DFT results

Q: What does GGA-PBE give for Al₂HfO₆Sr (space group P4/mmm, No. 123)?
A: The electron effective mass is 0.56 m_e.

Task: estimate the r²SCAN result for Zn5SSe2Te2 (space group Imm2) (-1.6% uniaxial strain along [100]).
Answer: electron effective mass 0.14 m_e

Measurements on unstrained InGaZnO4 (amorphous) find an electron mass of 0.34 m_e.
Task: estimate the GGA-PBEsol result for IGZO (InGaZnO₄) (space group R3m, No. 160) (+2% biaxial strain in the (0001) plane).
Answer: electron effective mass 0.18 m_e

Q: What does GGA-PBE give for Ge₂N₈SiSn₃ (space group Pm, No. 6) (-0.75% uniaxial strain along [100])?
A: The electron effective mass is 0.19 m_e.

Task: estimate the LDA (VWN) result for cesium lead iodide (CsPbI₃) (space group Pm3̄m, No. 221) (on the lattice of CsPbBr3).
Answer: electron effective mass 0.07 m_e

Task: estimate the GLLB-SC result for O₆Si₂Zr (space group C2, No. 5) (+2% uniaxial strain along [100]).
Answer: electron effective mass 0.68 m_e

Q: What does SCAN give for O₃SnZr (space group Pm3̄m, No. 221) (on the lattice of PbZrO3)?
A: The electron effective mass is 0.26 m_e.

Task: estimate the GGA-PBEsol result for GeHfO₆Sr₂ (space group Fm3̄m, No. 225).
Answer: electron effective mass 0.38 m_e